1. CaMg3F8 (Immm): r2SCAN modulus of rigidity (Hill average) 39.06 GPa, isotropic Young's modulus in the Voigt–Reuss–Hill (VRH) scheme 102.8 GPa, mixing energy relative to MgF2 and CaF2 in the P42/mnm structure 32.78 meV atom⁻¹, ν_H 0.316, polycrystalline longitudinal sound velocity 6.912 km/s, polycrystalline shear wave velocity 3.585 km/s
2. Gd3BiO7 (Cmcm, #63): r2SCAN maximum spin magnetic moment on a single atom 6.749 μB
3. ordered Sr3Si0.75Ge0.25O (Pm, #6): MACE-MPA-0 (machine-learned potential) polycrystalline shear wave velocity 2.833 km/s, Debye characteristic temperature from elastic data 316.4 K
4. ScPd5Zn4 (P4/mmm, #123): r2SCAN unit-cell edge length a 3.189 Å, cell parameter along the c axis 14.46 Å, mass per unit volume 9.467 g/cm3, avg. NN distance r_NN 2.665 Å, separation of the closest pair of atoms 2.635 Å
5. TiMoSi (Pnma, #62), (001) face, 12.0 Å film: HISS work function 4.4 eV
6. Y3PtGa3Sn2 (P-62m, #189), (10-10) face, 6.3 Å film: optB88-vdW (remark: doubtful: it includes the strain energy of another functional's geometry) E_surf 0.9 J m-2
7. MgZr6Sn (P-6m2), neutral Zr vacancy (site 2 of 2), 24-atom cell, from the pure elements: HSE06 (remark: doubtful: it includes the strain energy of another functional's geometry) E_f 2.3 eV
8. RuSbAs (P21/c, #14), (010) face, 12.8 Å film: LDA electron affinity χ 4.9 eV
9. Nb2VS6 (Cm, #8): rVV10 net spin moment 0.3 Bohr magnetons per atom
10. HfAu5 (C2/m), (100) surface, 4.4 Å film: PBEsol density of states within about 0.2 eV of the Fermi energy 0.522 states/eV per atom
11. TeAsI (P21/m): r2SCAN+D3(BJ) conduction-band effective mass 0.24 m_e
12. YZr5Zn6 (Immm, #71): r2SCAN unit-cell edge length a 4.748 Å, b-axis lattice constant 6.718 Å, cell parameter along the c axis 14.25 Å